DFT results

SnVMoS6 in P3m1, at 1 GPa
functional: rev-vdW-DF2
change in volume: -2.481 %

AgCo6Ni in P4/mmm, at p = 6 GPa
functional: r²SCAN
change in volume: -3.153 %

Al5AsGa2P6 in R3m, at p = 3 GPa
functional: HSE06
change in volume: -3.147 %

Ba3Au2Zn2P4 in P-3m1, at 4 GPa
functional: r²SCAN
change in volume: -5.327 %

S2Ti in R-3m, at p = 1 GPa
functional: r2SCAN+D3(BJ)
change in volume: -2.833 %

BiFeO4 in I41/a, at p = 6 GPa
functional: r²SCAN
change in volume: -4.632 %

Ce2Ir3PdSi4 in P-4m2, at p = 7.5 GPa
functional: PBEsol
change in volume: -3.885 %

TaSn3S2Se6 in P3m1, at 1.5 GPa
functional: r2SCAN+D3(BJ)
change in volume: -4.224 %

Nb6Fe7 in R-3m, at 2 GPa
functional: PBEsol
change in volume: -0.961 %

COS in R3m, at p = 4.5 GPa
functional: HSE06+D3
change in volume: -28.54 %

Ru5Pt2Si2Ge2 in P3m1, at 5 GPa
functional: r²SCAN
change in volume: -2.220 %

GaS in R-3m, at p = 4 GPa
functional: HSE06+D3
change in volume: -10.61 %

α-Al4C4Si, at p = 1.5 GPa
functional: HSE06
change in volume: -0.808 %

Co5Ge in P-3m1, at p = 2.5 GPa
functional: r²SCAN
change in volume: -1.268 %

BIn3N2P2 in P3m1, at p = 3 GPa
functional: r²SCAN
change in volume: -2.698 %

TlLi2BiCl6 in R-3, at 1 GPa
functional: HSE06
change in volume: -5.547 %

BiLa in P4/mmm, at p = 3 GPa
functional: r²SCAN
change in volume: -4.824 %

C14H14B2N2O12Pt in P-1, at p = 6 GPa
functional: r2SCAN+D3(BJ)
change in volume: -17.25 %

Al2Ga3N4P in R3m, at p = 3 GPa
functional: r²SCAN
change in volume: -1.792 %

AgInTe2 in I-42d, at p = 4 GPa
functional: HSE06
change in volume: -7.869 %

AuBr6Ta in R-3, at p = 4 GPa
functional: HSE06
change in volume: -13.40 %

In2PSb in P-4m2, at p = 4.5 GPa
functional: r²SCAN
change in volume: -6.269 %

Bi2Cr2Ra in I4/mmm, at p = 2 GPa
functional: r²SCAN
change in volume: -4.421 %

C10H24N2NiO6 in C2, at p = 3 GPa
functional: r2SCAN+rVV10
remark: doubtful: two programs disagree under rVV10
change in volume: -14.59 %